{"formula": "AuBe5-type Cu5Gd", "xc": "r²SCAN", "⟨V_Bader⟩(Gd) [Å^3]": 15.9, "⟨V_Bader⟩(Cu) [Å^3]": 14.0}
{"formula": "cubic YCu4Ag intermetallic", "sg": "F-43m", "xc": "r²SCAN", "⟨V_Bader⟩(Y) [Å^3]": 14.1, "⟨V_Bader⟩(Cu) [Å^3]": 13.9, "⟨V_Bader⟩(Ag) [Å^3]": 19.2}
{"formula": "tetragonal V5W4Mn intermetallic", "sg": "P4/mmm", "xc": "r²SCAN", "⟨V_Bader⟩(V) [Å^3]": 10.5, "⟨V_Bader⟩(W) [Å^3]": 18.8, "⟨V_Bader⟩(Mn) [Å^3]": 14.8}
{"formula": "monoclinic HfPoSe4", "sg": "P2/m", "xc": "r²SCAN+rVV10", "⟨V_Bader⟩(Hf) [Å^3]": 13.4, "⟨V_Bader⟩(Po) [Å^3]": 22.8, "⟨V_Bader⟩(Se) [Å^3]": 32.4}
{"formula": "orthorhombic Y11Ni4Zn9 intermetallic", "sg": "Cmmm", "xc": "r²SCAN", "⟨V_Bader⟩(Y) [Å^3]": 17.1, "⟨V_Bader⟩(Ni) [Å^3]": 20.8, "⟨V_Bader⟩(Zn) [Å^3]": 25.6}
{"formula": "monoclinic vanadium sulfide (V2S9)", "sg": "C2/c", "xc": "r²SCAN+rVV10", "⟨V_Bader⟩(V) [Å^3]": 8.5, "⟨V_Bader⟩(S) [Å^3]": 23.6}
{"formula": "tetragonal YCuAuGa2 intermetallic", "sg": "P4/nmm", "xc": "r²SCAN", "⟨V_Bader⟩(Y) [Å^3]": 16.3, "⟨V_Bader⟩(Cu) [Å^3]": 17.1, "⟨V_Bader⟩(Au) [Å^3]": 22.8, "⟨V_Bader⟩(Ga) [Å^3]": 17.0}
{"formula": "U3Hf2ZrN6", "sg": "C2/m", "xc": "r²SCAN", "⟨V_Bader⟩(U) [Å^3]": 17.8, "⟨V_Bader⟩(Hf) [Å^3]": 10.9, "⟨V_Bader⟩(Zr) [Å^3]": 11.3, "⟨V_Bader⟩(N) [Å^3]": 11.9}